| compound | symmetry | case | functional | remark | result |
|---|---|---|---|---|---|
| the aqueous cleavage of the Si-N bond of Si(NH2)(OH)2-NH2 (a cluster model of silicon nitride) by H3PO4 | - | 3 further explicit waters, etchant at 1 mol/L, associative path | LC-ωPBE-D3(BJ)/SMD//B3LYP-D4 | this method missed its lab check | relative free energy of the product complex (PC) at 25 °C, with the sum of the isolated reactants set to zero -105.2 kJ/mol |
| C | #227 | palladium on a lattice site | DD-RSH-CAM | less sure for a partly filled d or f shell; a charge may not be stable | (-1/-2) defect level above the top of the valence band 5.34 eV; (-1/-2) defect level below the bottom of the conduction band 0.22 eV |